Simulation summary

We ran r²SCAN on Sr2Ce2O5 in #55 and found that its shear modulus is 41 GPa and its elastic modulus is 108 GPa. When Mo3Au2Si4 in #139 is calculated with r²SCAN, the net spin moment is 0.00 μB per atom. We ran r2SCAN+rVV10 on ReN2H in #186 and found that its shear modulus is 71 GPa and its elastic modulus is 189 GPa. When the (0001) surface of CoVTe2 in #164 (slab: large) is calculated with RPBE, the DFT-RPBE adsorption energy E_ads of H is 0.01 eV, the RPBE adsorption energy of OH is 0.03 eV and the difference in adsorption energy (H minus OH) calculated with the RPBE functional is -0.02 eV. We ran r²SCAN on the (010) surface of Ba2IrO4 in #15 (remark: on (010), next to Ba and O) and found that its H2 dissociation barrier relative to the adsorbed molecule at the r2SCAN level is 0.17 eV, its kinetic barrier to dissociative adsorption of H2 gas with the r2SCAN meta-GGA is 0.06 eV, its r2SCAN final-state (FS) energy of H2 split into neighbouring adsorbates is -0.29 eV and its energy of the H2 dissociation transition state with the r2SCAN functional is 0.06 eV. We ran r2SCAN+rVV10 on BiSb2Te4 in R-3m and found that its mean atomic volume is 32.9 Å³ per atom. We ran r2SCAN+rVV10 on Sr2BeAs2 in #72 and found that its net spin moment is 0.00 μB per atom. We ran HSE on Sr2ZrSnSi2O10 in #33 and found that its mean atomic volume is 14.8 Å³ per atom.